First-principles data

DFT-PBE run on YInB2N4 [Cm] finished: bulk modulus B = 84 GPa